First-principles data

cubic La2O3 was studied in DFT-LDA, where its calculated smallest valence-to-conduction band gap at the same k-point equals 3.528 eV. In the lab, La2O3 (C-form, Ia-3) shows an optical gap of 5.6 eV (film, onset of strong absorption, UV absorption edge).
Al2Ir in Fm-3m was studied in DFT (PBEsol), where its D_calc equals 8.177 g/cm^3, its average nearest-neighbour interatomic distance equals 2.532 angstrom, its unit-cell parameter a equals 5.848 angstrom and its mean bond length between the Ir site and its 8 nearest neighbours equals 2.532 angstrom.
Within DFT (PBEsol), Al3GaP2As2 in R3m is found to have an average volume per atom of 21.6 Å³/atom.
Hg4SeTe3 in P-43m (uniaxial strain ∥ [111]: -3.6%, transverse dimensions constant) was studied in DFT (PBE) (remark: doubtful), where its longest Se bond length in the first coordination shell equals 2.785 angstrom.
Within PET-OMat-S (machine-learned potential), Cd4MgO5 in I-4m2 is found to have a minimum optical phonon frequency ω_min at the Γ point (imaginary modes negative) of 51.35 cm⁻¹.
Within DFT (PBEsol), TiSiC2 in P3m1 is found to have a heat of formation of -0.14 eV per atom.
CoNiAl in Cm (+2% biaxial strain in the (001) plane) was studied in DFT (PBE), where its magnetization M equals 0.26 Bohr magnetons per atom.
CdAg2 in I4/mmm ((001) plane strained biaxially by -1.5%) was studied in DFT (PBEsol), where its near-Fermi-level density of states (DOS, window half-width ≈ 0.2 eV) equals 0.289 states/eV per atom and its half-trace of the in-plane stress tensor (compression negative) equals -1.345 GPa.